- baddeleyite (ZrO₂), substitutional platinum impurity at the zirconium site (PtZr), charge +1, spin 1/2, about C1 symmetry, nucleus: Zr with 7 O at 2.03 to 2.38 Å, 2.38 Å from the atom with the most spin: HSE06 (remark: hardly checked against measurements for such a metal; the isotropic part is numerically unsure by about 3 MHz; the isotropic part lacks core polarization) ⁹¹Zr Fermi contact term A_iso 5.71 MHz
- ordered Hf₀.₅Zr₀.₅O₂ (space group Pc, No. 7), substitutional lanthanum impurity at the hafnium site adjacent to a vacant oxygen site (LaHf–VO), polar orthorhombic phase, Hf and Zr in alternate (001) planes, charge -2, spin 1/2, on the O site with 2 Hf and 1 Zr at a mean 2.11 Å, about C1 symmetry, nucleus: Zr with 7 O at 2.04 to 2.33 Å, 6.19 Å from the atom with the most spin: HSE06 (remark: hardly checked against measurements for such a metal; much of the isotropic part may be the PAW potential's error; the isotropic part is numerically unsure by about 3 MHz; the orbital term is left out, and may be large; the isotropic part lacks core polarization) ⁹¹Zr Fermi contact term A_iso 7.14 MHz